First-principles data

ScLaSi2 (Amm2); HSE06; bulk modulus B0: 83 GPa
Ca2HfNbN4 (P2/m); PBEsol; E_form: -1.52 eV per atom
Rb2PbI4 (C2/m); r²SCAN+SOC; electron effective mass: 0.63 m₀
Ag2RuBr6 (R-3); PBE0; magnetic moment: 0.22 μB/atom
Lu3O4Br (P4/mmm); MACE-MPA-0 (machine-learned potential) (remark: without LO-TO splitting); highest optical phonon frequency at Γ: 536 cm-1
Al2NP (Pmn21), -1.5% isotropic strain within the (001) plane; vdW-DF2; theoretical band gap: 0.65 eV
CsLi2ScBr6 (R-3); HSE06; theoretical direct band gap: 4.789 eV
BiAgSeS (P3m1); SevenNet-0 (machine-learned potential); E_form: -0.28 eV per atom
Mg4PAsI2 (P2/m); HSE06; directionally averaged hole effective mass (harmonic mean): 0.339 m₀; G_VRH: 22.46 GPa; E_VRH: 57.75 GPa; highest phonon frequency at q = 0 for the cell used in the calculation: 318.4 cm-1; VRH Poisson's ratio: 0.286; polycrystalline longitudinal sound velocity: 4.375 km/s
PbSn4Te5 (R-3m); PET-OMat-S (machine-learned potential); G_VRH: 20.35 GPa; E_VRH: 52.11 GPa; C11: 65.42 GPa; C12: 19.63 GPa; C13: 32.93 GPa; C33: 54.43 GPa
InGaBi2 (I-42d); LDA; V/N: 33.4 Å^3/atom
VW2CN2 (C2), at p = 5 GPa; PET-OMat-S (machine-learned potential); V/N: 9.8 Å^3/atom
Ba2PbSnSe3S (Pm), -1% [001] uniaxial strain; PET-OMat-S (machine-learned potential); V/N: 32.6 Å^3/atom
Ba2Ag2Al (Immm), fixed Sr2Ag2Al cell; r²SCAN; lowest zone-centre optic mode frequency (negative when imaginary): 68.87 cm-1
SrCaO4 (C2/m); LDA; theoretical band gap: 2.17 eV
BaMg8As6 (R-3); PBEsol; electron effective mass: 0.09 m₀